Computed values

According to PBEsol, La₂CoGaSb (lanthanum cobalt gallium antimonide) (P4/mmm) has a min. optical phonon freq. at Γ (imag. as negative) of 57.04 cm⁻¹.

At the PBEsol level, ordered Ga₀.₂Al₀.₈As₀.₈Sb₀.₂ (I-4m2) shows a min. optical phonon freq. at Γ (imag. as negative) of 55.82 cm⁻¹.